Simulation summary

At the r2SCAN+rVV10 level, a 2D slab of trigonal FePb2C6N6 (space group #147) (1 layer) shows a mean nearest-neighbor separation of 1.359 Å, a height difference Δz between the highest and lowest atoms of 6.069 Å and a lattice parameter a of 7.503 Å.
According to PBEsol, a 2D slab of diantimony triselenide has a CBM effective mass of 0.12 m0.
According to PBEsol, the Ru_Fe defect in monoclinic magnesium ferrite (space group #10) (1 in 8) has a substitution energy of 2.89 eV.
At the PET-OMat-S (machine-learned potential) level, cubic Mg2NiAg (space group #225) (remark: without LO-TO splitting) shows a highest-frequency Γ mode without LO–TO splitting of 272 cm-1.